formula & space group & system & measured & functional & remark & result \\
\hline
chalcopyrite Ga$_{0.5}$Al$_{0.5}$P(110) slab & - & - & - & r²SCAN & - & surface energy 0.98 J/m2 \\
Au$_2$Ag$_8$CaK & No. 47 & - & - & phonons alone in r²SCAN, at 300 K & - & mean free path of electrons at 300 K in r2SCAN 15.8 nm \\
TeO$_2$(11$\bar{2}$1) slab & No. 154 & - & - & r²SCAN & perhaps lowered by a distortion & surface energy 0.21 J/m2 \\
NiZn$_2$O$_4$ & No. 91 & temperature: 300 & - & HSE & - & lattice thermal conductivity in its best direction at 300 K by the Boltzmann equation in HSE06 15.99 W/(m K); mean lattice thermal conductivity with one isotope of each element at 300 K by the Boltzmann equation in HSE06 14.99 W/(m K); share of the heat-carrying phonons' scattering that is by four-phonon collisions at 300 K by the Boltzmann equation in HSE06 4.4 %; free path beyond which half of the heat is carried at 300 K by the Boltzmann equation in HSE06 199.8 nm; lattice thermal conductivity along a at 300 K by the Boltzmann equation in HSE06 14.06 W/(m K); lattice thermal conductivity along b at 300 K by the Boltzmann equation in HSE06 14.06 W/(m K) \\
MoCrO$_3$ & No. 161 & temperature: 300 & - & r²SCAN+U & - & share of the heat-carrying phonons' scattering that is by four-phonon collisions at 300 K by the Boltzmann equation in r2SCAN+U 2.0 %; free path beyond which half of the heat is carried at 300 K by the Boltzmann equation in r2SCAN+U 127.4 nm \\
InTeO$_3$F & No. 62 & - & - & r²SCAN & - & electronic permittivity by r2SCAN 3.33 \\
ZnCu$_2$GeTe$_4$ & No. 121 & - & - & r²SCAN+rVV10 & - & shear modulus 26 GPa; Young's modulus 68 GPa \\
CsAuHfS3 & Cmcm & - & - & HSEsol & - & magnetic moment 0.00 μB/atom \\
LaSr$_3$P$_3$ & No. 161 & - & - & r²SCAN+rVV10 & - & computed band gap 1.27 eV \\
Al$_3$SbTe$_3$ & No. 25 & - & - & r²SCAN+rVV10 & - & bulk modulus 36 GPa \\
Ge$_2$Te$_3$ & No. 166 & - & - & GGA-PBEsol & - & density 6.70 g/cm³; energy above competing phases 34 meV/atom; states at Fermi level 0.54 per eV per atom \\
A15 Mo$_3$Ge & - & - & formation enthalpy = -21 kJ/mol & r²SCAN & - & formation energy -0.16 eV/atom \\
Ta$_5$Ti$_4$O(310) slab & No. 71 & - & - & r²SCAN & - & work function 4.37 eV \\
MnNd$_2$BaSeS$_4$ & No. 62 & - & - & r²SCAN & - & volume 25.6 Å³/atom \\
TcMoSc$_5$C$_7$(104) slab & No. 38 & - & - & GGA-PBEsol & - & surface energy 1.59 J/m2 \\
SiC & No. 173 & - & SiC (β (3C), F-43m): bulk modulus = 225 GPa (298 K, from elastic constants) & r²SCAN & - & bulk modulus 213 GPa \\
Sc$_5$LuTl$_2$Te$_{10}$(201) slab & No. 12 & - & - & r²SCAN & perhaps lowered by a distortion & surface energy 0.32 J/m2 \\
W$_3$Si$_2$O$_{12}$ & No. 15 & - & - & r²SCAN+U & - & density 4.94 g/cm³; energy above competing phases 76 meV/atom \\
Be$_6$Co$_2$B & No. 189 & - & - & r²SCAN & - & density 4.10 g/cm³; energy above competing phases 246 meV/atom; cohesive energy 4.25 eV/atom; states at Fermi level 0.30 per eV per atom \\
Ba3SnS & Pnma & - & - & r²SCAN & - & density 4.44 g/cm³; energy above competing phases 31 meV/atom; cohesive energy 3.87 eV/atom \\
Ta$_2$SnO$_6$ & No. 60 & start: r²SCAN, carriers: holes & - & G0W0 from r²SCAN & - & hole mass by G0W0, in the lightest direction 2.64 mₑ; hole mass by G0W0, in the heaviest direction 8.26 mₑ; assured density-of-states mass of the holes by G0W0 2.53 mₑ; complexity factor of the holes by G0W0 1.5; assured complexity factor of the holes by G0W0 1.0 \\
PbAg$_3$Li$_3$Br$_8$ & No. 166 & wavelength: 266, thickness: 1200, diameter: 40, bias: 3, gap: HSE06, bands: semilocal & - & AMSET (on r²SCAN's bands) & - & mobility of electrons in the photodiode 9.0 cm²/(V s); mobility of holes in the photodiode 1.4 cm²/(V s) \\
Li2Mn2N3 & C2/m & - & - & r²SCAN & - & depth of absorption at 30.4 nm by TDDFT 23.8 nm; depth of absorption at 58.4 nm by TDDFT 10.0 nm; reflectance at 30.4 nm by TDDFT 0.53 %; reflectance at 58.4 nm by TDDFT 10.0 % \\
L12 AlCu$_3$ & - & - & - & r²SCAN & - & spin polarisation of the current, negative for the minority spin 0.00 %; lowest plasma frequency of any direction 9.18 eV; highest plasma frequency of any direction 9.18 eV; resistivity times mean free path 6.9 10⁻¹⁶ Ω m²; resistivity times mean free path, along the best axis 6.9 10⁻¹⁶ Ω m²; resistivity times mean free path, along the worst axis 6.9 10⁻¹⁶ Ω m² \\